Simulation summary

r2SCAN+rVV10 gives C12H16CoN6O2S2 (P-1) a VB effective density of states at room temperature of 8.1e+20 per cm³, a VB1–VB2 splitting in the spin channel of the VBM of 0.08 eV and an energy separation between the spin-up and spin-down valence-band maxima of 0.39 eV.

r2SCAN+rVV10 predicts that Cs3KAg2H6 (P-3m1) has an electron effective mass mn* (density of states) of 2.2 m₀, an electron effective density of states (Nc) at room temperature of 8.3e+19 per cm³, an energy distance from the lowest conduction band to the next of 0.47 eV, a hole effective mass mp* of 1.0 m₀, a valence-band density-of-states effective mass of 1.5 m₀ and a VB effective density of states at room temperature of 4.8e+19 per cm³.

r2SCAN+rVV10 predicts that RbCuSb2Cl8 (P-1) has a shortest Cu–Cl distance of 2.12 Å, a shortest Sb–Cl distance of 2.42 Å and a shortest Rb–Cl distance of 3.19 Å.

r2SCAN predicts that YCu6Zn6 (Immm) has a ρλ product along the least favorable axis of 14.3 ×10⁻¹⁶ Ω m².

r2SCAN predicts that ThAgAsO (P4/nmm) has an energy separation between the two highest valence bands of 0.00 eV.

r2SCAN gives La3Ga2Al3 (Cmcm) a reflectance at 450 nm of 50 %, a reflectance at 550 nm of 50 %, a reflectance at 633 nm of 51 % and a reflectance at 650 nm of 52 %.

r2SCAN gives Th2Fe2Si2C (C2/m) a density of states at the Fermi energy including spin-orbit interaction of 0.54 per eV per atom.

r2SCAN predicts that V12MoSi3 (Pmmm) has a per-atom electron population of the occupied V(3d) states of 4.0, an occupied V 3d band centre relative to EF of -1.60 eV, a per-atom electron population of the occupied Mo(4d) states of 5.5, an occupied Mo 4d band centre relative to EF of -2.41 eV, a per-atom electron population of the occupied Si(3p) states of 3.2 and an occupied Si 3p band centre relative to EF of -3.61 eV.

r2SCAN gives BiAlCrO6 (P42nm) a magnitude of the Cr spin magnetic moment with spin-orbit coupling of 1.67 μ_B.

r2SCAN+rVV10 shifted to the HSE06 gap gives YPuBr6 (C2) an energy at which direct absorption first reaches 1 per micrometre of 5.22 eV, a calculated E_onset − Eg of 1.76 eV, an energy at which direct absorption first reaches 10 per micrometre of 5.55 eV, a coefficient of direct absorption for 589 nm light of 0.00 per μm and an ideal PCE at 0.5 μm absorber thickness (direct transitions only) of 0.2 %.

r2SCAN predicts that RuRhPt2 (P4mm) has a per-atom electron population of the occupied Ru(4d) states of 7.1, an occupied Ru 4d band centre relative to EF of -3.28 eV, a per-atom electron population of the occupied Rh(4d) states of 8.1, an occupied Rh 4d band centre relative to EF of -3.26 eV, a per-atom electron population of the occupied Pt(5d) states of 8.9 and an occupied Pt 5d band centre relative to EF of -3.67 eV.

r2SCAN predicts that La6AuIn (I4/mmm) has a per-atom electron population of the occupied In(5s) states of 1.1, an occupied In 5s band centre relative to EF of -5.57 eV, a per-atom electron population of the occupied In(5p) states of 2.0 and an occupied In 5p band centre relative to EF of -1.49 eV.